Computed values

formula; symmetry; case; theory; result
SnSi2C3; I-4m2; -; PET-OMat-S (machine-learned potential); lowest q = 0 optical phonon frequency ν_opt (minus sign if imaginary) 182.2 1/cm
SnZnO2; P4mm; -; PBE+D3(BJ); "lowest q = 0 optical phonon frequency ν_opt (minus sign if imaginary) 144.5 1/cm; mean high-frequency relative permittivity 6.177; mean long-wavelength refractive index 2.485"
ScZrGa2; Pmmm; -; MACE-MPA-0 (machine-learned potential); lowest q = 0 optical phonon frequency ν_opt (minus sign if imaginary) 96.01 1/cm
WMoS2Se2; Pm; -3% equibiaxial strain in (001); PBE+D3(BJ); lowest q = 0 optical phonon frequency ν_opt (minus sign if imaginary) 131.8 1/cm
ZrNCl; -; sheet; CHGNet 0.3.0 (machine-learned potential); lowest q = 0 optical phonon frequency ν_opt (minus sign if imaginary) -31.88 1/cm
Ge3S2Se; P-3m1; -; PET-OMAD-S (machine-learned potential); lowest q = 0 optical phonon frequency ν_opt (minus sign if imaginary) -86.19 1/cm
YScIn2N4; Pmm2; -; PET-OMat-S (machine-learned potential); lowest q = 0 optical phonon frequency ν_opt (minus sign if imaginary) 93.69 1/cm
cinnabar-type HgTe; -; +2.25% equibiaxial strain in (0001); PBE+D3; lowest q = 0 optical phonon frequency ν_opt (minus sign if imaginary) 25.20 1/cm
Hf2TiVO8; Cmm2; -; MACE-MPA-0 (machine-learned potential); lowest q = 0 optical phonon frequency ν_opt (minus sign if imaginary) -154.1 1/cm
HgCdSTe; P-4m2; -; PBE+D3(BJ); lowest q = 0 optical phonon frequency ν_opt (minus sign if imaginary) 11.18 1/cm
ordered HgSe0.5Te0.5; P3m1; -; MACE-MPA-0 (machine-learned potential); lowest q = 0 optical phonon frequency ν_opt (minus sign if imaginary) 25.03 1/cm
RbTl2Bi; Fm-3m; -; SevenNet-0 (machine-learned potential); lowest q = 0 optical phonon frequency ν_opt (minus sign if imaginary) 44.44 1/cm
In4PAs2Sb; I-42m; -; GGA-PBE; lowest q = 0 optical phonon frequency ν_opt (minus sign if imaginary) 48.38 1/cm
Sc2O2Te; I4/mmm; -; SevenNet-l3i5 (machine-learned potential); lowest q = 0 optical phonon frequency ν_opt (minus sign if imaginary) -45.21 1/cm
Ti3Nb2Al11; P4mm; -; PET-MAD-S 1.6 (machine-learned potential); lowest q = 0 optical phonon frequency ν_opt (minus sign if imaginary) 87.80 1/cm
ordered In0.5Ga0.5S; P-6m2; +1.5% equibiaxial strain in (0001); r2SCAN+rVV10; lowest q = 0 optical phonon frequency ν_opt (minus sign if imaginary) 23.63 1/cm
BaSr2Nb3O9; P4/mmm; -; MACE-MPA-0 (machine-learned potential); lowest q = 0 optical phonon frequency ν_opt (minus sign if imaginary) 46.04 1/cm
Ge15C; Amm2; -; SevenNet-0 (machine-learned potential); lowest q = 0 optical phonon frequency ν_opt (minus sign if imaginary) 46.33 1/cm
ordered Zn0.5Hg0.5Br2; -; sheet, isotropic in-plane strain of +2.4%; PET-MAD-S 1.6 (machine-learned potential); lowest q = 0 optical phonon frequency ν_opt (minus sign if imaginary) 33.86 1/cm
Zr3Ni3Sb4; I-43d; -; PET-OMAD-S (machine-learned potential); lowest q = 0 optical phonon frequency ν_opt (minus sign if imaginary) 78.06 1/cm
sulvanite-type Cu3NbS4; -; uniaxial strain ε = +2% along [001]; GGA-PBEsol; lowest q = 0 optical phonon frequency ν_opt (minus sign if imaginary) 89.53 1/cm
LuHgAlC2; P-4m2; -; PET-OMAD-S (machine-learned potential); lowest q = 0 optical phonon frequency ν_opt (minus sign if imaginary) -137.3 1/cm
WTa2N3; P-6m2; -; PET-OMat-S (machine-learned potential); lowest q = 0 optical phonon frequency ν_opt (minus sign if imaginary) 104.5 1/cm
Zn2STe; P3m1; at 0.5 GPa; PET-MAD-S 1.6 (machine-learned potential); lowest q = 0 optical phonon frequency ν_opt (minus sign if imaginary) 56.90 1/cm